First-principles data

| Crystal | System | Method | Result |
|---|---|---|---|
| aqueous [Pb(SO4)2(H2O)3]²⁻ | roughly square pyramidal, singlet, ligand bound by 2 sulfuryl O; ligand, in any protonation state: sulfate | B3LYP-D4/C-PCM with no outer waters | O–H bond length for the most positively charged H 0.970 Å; ZPVE 281.6 kJ/mol; CN(Pb) 5 |
| AsO(C₂H₃O₂)(OH)⁻ (aq) | trigonal pyramidal, singlet, ligand bound by 1 carboxyl O; ligand, in any protonation state: acetate | B3LYP-D4/C-PCM with no outer waters | O–H bond length for the most positively charged H 0.974 Å; ZPVE 172.6 kJ/mol; CN(As) 3 |